TiPdAu (space group I4mm) was studied in SevenNet-0 (machine-learned potential), where its mean atomic volume equals 16.4 Å^3/atom. Within DFT-r2SCAN, Ca4Sn3O10 (space group I4/mmm) is found to have a mean atomic volume of 13.3 Å^3/atom. Na3BrI2 (space group Cm) was studied in DFT-PBEsol, where its mean atomic volume equals 40.4 Å^3/atom. Within DFT-r2SCAN, K2NaP (space group P63/mmc) is found to have a mean atomic volume of 30.1 Å^3/atom.